DFT results

compound	symmetry	system	lab value	theory	remark	result
AgMg3	P63/mmc	-	-	LDA (VWN)	-	D(E) averaged from about 0.2 eV below to about 0.2 eV above EF 0.327 states/eV per atom
hcp Pd(0001) surface	P6_3/mmc	9.1 Å thin film	bulk Pd (Fm-3m): band gap = 0 eV (a metal, no gap)	optB86b-vdW	-	calculated band gap Eg 0.00 eV
TaNbAsP(010) surface	Imm2	3.4 Å thin film	-	GGA-PBEsol	-	E_vac − E_VBM 4.97 eV
In7P2As5	R3m	neutral vacant arsenic site (Va_{As}) (site 2 of 5), 42 atoms per supercell	-	DFT-LDA	doubtful	cell spin magnetic moment 0.454 μ_B; maximum local spin moment 0.091 μ_B